Calculated properties

## BaMnIrAs2 (I-4m2)
DFT-PBEsol results
remark: not the ground state
lowest optical-branch frequency at the BZ center (negative for an imaginary mode): 80.52 cm^-1

## CsSrCl3 (P4/mbm), (100) surface, 15.5 Å film
HSE12s results
calculated lowest direct bandgap: 6.069 eV

## Co3Sn2 (R-3m, No. 166)
r2SCAN+rVV10 results
density of states within about 0.4 eV of the Fermi energy: 0.565 states/eV per atom
electron spin polarization in an energy window around EF: -36.16 %
maximum site-projected spin moment: 1.615 μ_B

## Co3Rh5Zn4B4 (P1)
hybrid DFT (HSE06) results
remark: doubtful: it includes the strain energy of another functional's geometry
enthalpy of formation: -0.28 eV atom⁻¹

## MgMnIn4Se7S (Cm)
DFT-PBEsol results
mass per unit volume: 5.367 g/cm³
average nearest-neighbour interatomic distance: 2.602 Å
a-axis lattice constant: 13.53 Å
lattice constant b: 7.957 Å
c-axis length: 7.873 Å
conventional-cell β: 124.9 °

## K3NO3 (I4cm)
TASK results
calculated largest spacing between adjacent energy levels near the Fermi level: 5.074 eV
calculated energy of the lowest unoccupied state relative to the highest occupied state: 0.208 eV

## Zr3Co2Ag (P4/mmm, No. 123)
hybrid DFT (HSE06) results
calculated band gap Eg: 0.00 eV

## MnOF2 (P21/c), (010) surface, 4.9 Å film
DFT-PBEsol results
surface energy σ: 0.21 J/m2